## C2H6Br5SeTa (Cmc21), at 4 GPa
r²SCAN+D3(BJ) results
lattice constant a: 8.044 Å
lattice constant b: 11.41 Å
lattice constant c: 10.72 Å
density: 4.654 g/cm³
mean distance to the nearest neighbour: 1.685 Å
shortest distance from C to its first shell of neighbours: 1.083 Å

## Cd2Zn3Ga3 (R32)
r²SCAN results
remark: doubtful
density of states within about 0.2 eV of the Fermi level: 0.325 states/eV per atom

## BaRhO6Cl (P312)
PBEsol results
shear modulus (Hill average): 43.83 GPa
Young's modulus (Hill average): 114.5 GPa
elastic constant C11: 202.0 GPa
elastic constant C12: 92.80 GPa
elastic constant C13: 45.40 GPa
elastic constant C33: 141.8 GPa

## CaWMnP2 (I-4m2), ε_[100] = -1%, uniaxial
MVS results
net magnetic moment: 0.6 μB per atom

## Rb2UO4 (Cmmm)
r²SCAN+D4 results
remark: doubtful
mean electron effective mass: 7.50 electron masses

## Hf2NiCu3AlGa (P3m1), +2.25% isotropic strain within the (0001) plane
HSE06 results
computed band gap: 0.0 eV

## Ga5H9 (I4mm), P = 1 GPa
GW (G0W0 from PBEsol) results
onset of strong absorption (10 per μm): 4.290 eV
reflectance at 589 nm: 13.31 %
refractive index at 589 nm: 2.149
extinction coefficient at 589 nm: 0.000
refractive index at 193 nm: 2.175
extinction coefficient at 193 nm: 1.693

## Ag3AuCd2O8 (P-1)
MACE-MPA-0 (machine-learned potential) results
volume: 13 Å³ per atom

## SrTaH7 (P2_1/m), P = 6 GPa
r²SCAN results
hole mass (harmonic mean over directions): 0.924 m_e

## CsHg2TlTe4 (I222)
PBEsol results
volume: 39 Å³ per atom

## CuSn2Zn3O6 (P4mm)
LDA results
density of states within about 0.4 eV of the Fermi level: 0.321 states/eV per atom

## MgZnSe2 (P-6m2), +3% uniaxial strain along [0001], other dimensions held
PET-MAD-S 1.6+D3(BJ) (machine-learned potential) results
remark: without LO-TO splitting
highest zone-center phonon frequency: 324 cm⁻¹